1. Ti4Ga2AlGe5 in I-4m2, (116) surface: r2SCAN E$_{surf}$ 1.44 J m⁻²
2. Ta6Mo5Ni in Immm, (100) surface, no spin: r2SCAN E$_{surf}$ 2.83 J m⁻²
3. Hf$_{5}$O$_{2}$(20-1) surface in C2/c: r2SCAN E$_{surf}$ 1.98 J m⁻²
4. SnPtCa(201) surface in Pnma: r2SCAN E$_{surf}$ 0.99 J m⁻²
5. Be$_{2}$Nb$_{3}$B$_{4}$(310) surface in C2/m: r2SCAN E$_{surf}$ 2.88 J m⁻²
6. Hg$_{2}$MoO$_{6}$Se(120) surface in Pbcm: r2SCAN (remark: perhaps lowered by a distortion) E$_{surf}$ 0.34 J m⁻²
7. FeNi3Be2 in P4/mmm, (203) surface: r2SCAN E$_{surf}$ 2.66 J m⁻²
8. AlMoHf(103) surface in Imma: r2SCAN E$_{surf}$ 2.24 J m⁻²